According to r²SCAN, a neutral native Pt interstitial in Pt5B2 (space group #2) (28-atom simulation cell, B-rich chemical potentials) has a formation energy of 2.08 eV.

At the GGA-PBEsol level, MnV3Cr3Ru (space group #47) shows a transverse speed of sound in a polycrystal of 3.887 km/s and an elastic Debye temperature of 565.9 K.

According to SevenNet-l3i5 (machine-learned potential), a Cl-on-S substitution (site 7 of 8) in TiSn3S8 (space group #156) (on 1 of 24 sublattice sites) (remark: doubtful: it includes the strain energy of another functional's geometry) has a substitution energy of -0.62 eV.

At the HSE level, Hf substituting for Ti in corundum-type Ti2O3 (space group R-3c) (1 in 16) (remark: doubtful: it includes the strain energy of another functional's geometry) shows a substitution energy of 0.24 eV.

At the r2SCAN+SOC level, the (010) Ti2TaMo6 surface (space group #12) (6.6 Å thick film) shows a work function of 4.76 eV.

According to r²SCAN, the (100) surface of Al2SSe2 (space group Imm2) (11.4 Å film) has an electron affinity of 3.68 eV.

According to GGA-PBEsol, MoRh2Al (space group #123) has a density of states within about 0.2 eV of the Fermi level of 0.378 states/eV per atom, a mean Fermi velocity of 5.257 10⁵ m/s, a shear modulus (Hill average) of 142.9 GPa, a Young's modulus (Hill average) of 360.6 GPa, an elastic constant C11 of 476.5 GPa and an elastic constant C12 of 101.7 GPa.

At the r2SCAN+D4+SOC level, the (100) CuClI surface (space group #2) (12.1 Å thick film) (remark: doubtful: it includes the strain energy of another functional's geometry) shows a surface energy of 0.32 J/m².

According to r2SCAN+rVV10, a Pd-on-Au substitution in FeAuSb4 (space group #14) (on 1 of 4 sublattice sites) has a density of states within about 0.4 eV of the Fermi level of 0.501 states/eV per atom.

According to MACE-MPA-0+D3(BJ) (machine-learned potential), ordered Mg0.25Cd0.5Hg0.25Te (space group #156) has a volume of 34.7 Å³ per atom.

According to sX-LDA, the (010) ordered Cd0.2Zn0.8Te surface (space group #8) (6.5 Å thick film) has a computed smallest direct gap of 2.264 eV.

According to rVV10, a 2D sheet of ZrTe2 (space group #166) (2 layers thick) (remark: doubtful) has a work function of 5.01 eV.

According to HISS, the (11-20) ScAgGe surface (space group #187) (10.8 Å thick film) has a computed band gap of 0.00 eV.

At the r2SCAN+D3(BJ) level, the (10-10) Ru5Rh surface (space group #155) (5.4 Å thick film) shows a density of states within about 0.2 eV of the Fermi level of 1.510 states/eV per atom.

According to PBEsol+D3, a neutral native As interstitial in In5GaP4As2 (space group #156) (calculated in a cell of 36 atoms) (remark: doubtful) has a net spin moment of the cell of 0.349 μB and a largest spin moment on one atom of 0.041 μB.

At the GGA-PBEsol level, MnPt4PdAs (space group #123) shows a density of states within about 0.4 eV of the Fermi level of 0.432 states/eV per atom, a spin polarisation near the Fermi level of 39.43 % and a largest spin moment on one atom of 3.938 μB.